First-principles data

## alpha-GaN, In_Ga–B_Ga center, charge +1, spin 1/2, about C1 symmetry, nucleus: Ga with 4 N at 1.93 to 1.95 Å, 1.93 Å from the atom with the most spin, the lower in isotropic coupling's size of 2 such
hybrid DFT (HSE06) results
remark: the isotropic part lacks core polarization
isotropic ⁶⁹Ga hyperfine coupling a: -98.5 MHz
axial ⁶⁹Ga hyperfine coupling b (A∥ = a + 2b): -0.63 MHz

## beta-Ga2O3, Fe_Ga–C_O center, charge +3, spin 2, on the Ga site with 6 O at a mean 2.00 Å and the O site with 3 Ga at a mean 1.87 Å, about Cs symmetry, nucleus: Ga with 4 O at 1.79 to 1.92 Å, 2.8 Å from the atom with the most spin, mean of 2 alike
r²SCAN on HSE06 geometries results
remark: the isotropic part lacks core polarization; in a test radical the isotropic part was over 25% off the all-electron value
isotropic ⁶⁹Ga hyperfine coupling a: 1.27 MHz
axial ⁶⁹Ga hyperfine coupling b (A∥ = a + 2b): 0.71 MHz